(100)-oriented polar orthorhombic zirconia surface, 8.0 Å film by PBE (remark: doubtful: the cells may differ in a second way, such as a distortion that only some of them made, so their differences needn't come from the stated change) -> E_vac − E_CBM 3.43 eV [observed: ZrO2 (phase not stated): electron affinity = 2.4 eV]
(11-20)-oriented Mg2HgZnTe4 surface (R3m), 4.6 Å film by RPBE -> E_vac − E_CBM 3.01 eV
KCNS (Pbcm), (010) surface, 16.4 Å film by PBEsol -> E_vac − E_CBM 1.91 eV
In3Ga3Se4Te2 (Cm), atomically thin sheet, 1 layer by revTPSS -> E_vac − E_CBM 3.98 eV
(11-20)-oriented Hg2STe surface (P3m1), 8.8 Å film by HSE06 -> E_vac − E_CBM 4.23 eV
(110)-oriented alpha-tin monosulfide surface (Pnma), 9.5 Å film by HSEsol -> E_vac − E_CBM 4.23 eV [observed: SnS (Pnma): electron affinity = 3.65 eV (single crystal, 300 K, XPS and IPES)]
(001)-oriented NaCl-type strontium oxide surface, 7.8 Å film by PBEsol -> E_vac − E_CBM 1.22 eV [observed: SrO (Fm-3m): electron affinity = 1 eV]
NaCrSe2, thin film exposing the (11-20) face, about 8 Å thick (on the ordered crystal's own axes), with Hg for the outermost Na by HSE06 -> E_vac − E_CBM 5.09 eV
GaAlO3 (R-3), (11-20) surface, 4.9 Å film by revPBE+D3(BJ) -> E_vac − E_CBM 4.62 eV
(010)-oriented SnHfS3 surface (Pnma), 3.7 Å film by HSE06 -> E_vac − E_CBM 3.83 eV
HfSSe (P2_1/m), atomically thin sheet, 1 layer by rev-vdW-DF2 -> E_vac − E_CBM 5.17 eV
yttrium orthoaluminate (YAlO3) (R-3c), (11-20) surface, 8.0 Å film by LDA -> E_vac − E_CBM 3.01 eV
WSTe (R3m), atomically thin sheet, 1 layer by LDA (remark: doubtful) -> E_vac − E_CBM 3.17 eV
(11-20)-oriented GaAl4PSb4 surface (R3m), 8.5 Å film by r²SCAN -> E_vac − E_CBM 4.17 eV
(11-20)-oriented NaCuCl2 surface (P3m1), 4.1 Å film by PBE -> E_vac − E_CBM 2.44 eV
(11-20)-oriented Ga2NAs surface (R3m), 7.2 Å film by PBE+D3(BJ) -> E_vac − E_CBM 4.35 eV
magnesium oxide (MgO) (Fm-3m), (001) surface, 17.0 Å film by PBE+D3(BJ) -> E_vac − E_CBM 1.59 eV [observed: MgO (Fm-3m): electron affinity = 1 eV]
zinc-blende MgSe (F-43m), (110) surface, 4.2 Å film by rSCAN -> E_vac − E_CBM 3.14 eV
(110)-oriented ScGaAlN3 surface (I4mm), 8.6 Å film by SCAN -> E_vac − E_CBM 2.37 eV
GeBi2S2Te2 (R3m), atomically thin sheet, 2 layers by r2SCAN+rVV10 (remark: doubtful) -> E_vac − E_CBM 4.85 eV
wolframite-type ScNbO4 (P2/c), (001) surface, 5.1 Å film by PBE -> E_vac − E_CBM 3.99 eV
(010)-oriented MgCdZn2S4 surface (Cm), 3.9 Å film by LDA -> E_vac − E_CBM 3.60 eV
rutile SnO2 (P42/mnm), (110) surface, 16.8 Å film by SCAN -> E_vac − E_CBM 6.67 eV [observed: SnO2 (P42/mnm): electron affinity = 4.8 eV]
zirconium titanate (ZrTiO4) (P2/c), (001) surface, 7.7 Å film by vdW-DF-C09 -> E_vac − E_CBM 3.61 eV